HSE06 predicts that Ra$_{2}$InNbO$_{6}$ (space group Fm-3m) has a calculated least direct gap of 5.09 eV, a calculated band gap with spin-orbit coupling of 5.07 eV and a calculated least direct gap with spin-orbit coupling of 5.09 eV.